Within DFT-r2SCAN, an O vacancy holding one H (charge 0; as H on metal; the missing O was bonded to 4 In; nearest metals In at 2.0 Å, In at 2.2 Å, In at 2.2 Å, In at 2.7 Å and Zn at 3.6 Å) in a-In-Zn-O (cation ratio In:Zn = 2:1) (remark: not checked against measurements; a learned potential made the glass; it may ionize in a larger cell; this form is never the stable one in HSE06) is found to have an rms EPR linewidth ΔB_rms (whole pattern, In, Ga and H hyperfine structure) of 242.0 mT, an overall ESR hyperfine broadening from In, Ga and H nuclei (standard deviation σ, single dominant nucleus excluded) of 123.5 mT and a participation ratio (PR) of the spin density as a fraction of a roughly 170-atom cell of 0.073.
An O vacancy (charge +1; the missing O was bonded to 1 Ga and 2 Zn; nearest metals Ga at 1.7 Å, Zn at 2.1 Å, Zn at 2.4 Å, Ga at 3.2 Å and Ga at 3.4 Å) in amorphous InGaZnO4 was studied in DFT-r2SCAN (remark: not checked against measurements; a learned potential made the glass; it may ionize in a larger cell; this form is never the stable one in HSE06), where its rms EPR linewidth ΔB_rms (whole pattern, In, Ga and H hyperfine structure) equals 87.7 mT, its overall ESR hyperfine broadening from In, Ga and H nuclei (standard deviation σ, single dominant nucleus excluded) equals 33.0 mT and its participation ratio (PR) of the spin density as a fraction of a roughly 170-atom cell equals 0.038.
An O vacancy holding one H (charge 0; with one electron trapped on metals) in amorphous Ga-Zn oxide (Ga:Zn = 1:5) was studied in LAK on r2SCAN geometries (remark: not checked against measurements; a learned potential made the glass; such forms are almost never the stable ones; some sites may ionize in a larger cell; some sites aren't minima in HSE06), where its second-moment width √M_2 of the whole EPR spectrum from In, Ga and H hyperfine couplings (mean value for 11 sites) equals 37.2 mT, its minimum standard deviation of the full EPR spectrum due to In, Ga and H hyperfine coupling among 11 sites equals 1.2 mT, its σ of the entire EPR pattern (In, Ga and H hfs), max of 11 sites equals 90.0 mT and its 1σ dispersion across 11 sites of the root-mean-square width of the complete electron paramagnetic resonance spectrum from In, Ga and H hyperfine couplings equals 34.7 mT.
Interstitial H (charge 0; as H on metal; nearest metals Zn at 1.7 Å, In at 2.0 Å, Zn at 2.3 Å, In at 2.8 Å and In at 2.9 Å) in a-In-Zn-O (cation ratio In:Zn = 1:2) was studied in HSE06 on r2SCAN geometries (remark: not checked against measurements; a learned potential made the glass; the structure isn't a minimum in HSE06; this form is never the stable one in HSE06), where its rms EPR linewidth ΔB_rms (whole pattern, In, Ga and H hyperfine structure) equals 33.4 mT, its overall ESR hyperfine broadening from In, Ga and H nuclei (standard deviation σ, single dominant nucleus excluded) equals 13.7 mT and its participation ratio (PR) of the spin density as a fraction of a roughly 160-atom cell equals 0.050.